Q: What does DFT-r2SCAN give for H6 Sc2 Zr1 (space group #139)?
A: The calculated VBM–CBM gap is 0.0 eV.

Q: What does DFT-r2SCAN give for Li7 Nb7 O8 S6 (space group #143)?
A: The net spin moment is 0.0 Bohr magnetons per atom.

Q: What does DFT-r2SCAN give for LaRh5As3 (space group Cmcm)?
A: The calculated VBM–CBM gap is 0.0 eV.

Q: What does DFT-HSE06 give for Ag1 Ho1 Se2 (space group #113) (remark: 4f levels left out)?
A: The calculated VBM–CBM gap is 1.8 eV.

Task: estimate the r²SCAN+D4 result for F3 O1 V1 (space group #102).
Answer: heat of formation -2.9 eV atom⁻¹

Task: estimate the r²SCAN+U with independent particles and r²SCAN+U's gap, at long wavelengths result for Ba2 Cr1 O6 Ru1 (space group #225) (gap: own, wavelength: 589, thickness: 500).
Answer: independent-particle refractive index in the long-wavelength limit 2.89 and Δn(ω→0) in the IPA 0.000

Task: estimate the DFT-r2SCAN result for B2 Ta3 V2 (space group #65).
Answer: K0 239 GPa

Task: estimate the HSE06 with spin-orbit coupling result for NaBaBi (space group P-62m).
Answer: calculated VBM–CBM gap 0.5 eV